DFT results

A native Si interstitial (Si_{i}) in β-Si3N4 (charge -2, Cs symmetry, atom: the defect's Si, with 2 N and 4 Si as neighbours) was studied in HSE06 at r2SCAN's lattice, where its single-atom (Einstein) wavenumber (stiffest axis, with all other atoms held) equals 424 cm-1.
Within r2SCAN, the Si–Si complex (SiHf–SiHf) in HfO2 [Pca2_1, No. 29] (charge 0, C1 symmetry, atom: the defect's Si with the longer distance to its nearest O, with 5 O as neighbours) is found to have a single-atom (Einstein) wavenumber (stiffest axis, with all other atoms held) of 515 cm-1, a single-atom (Einstein) wavenumber (middle axis, with all other atoms held) of 472 cm-1 and a single-atom (Einstein) wavenumber (softest axis, with all other atoms held) of 423 cm-1.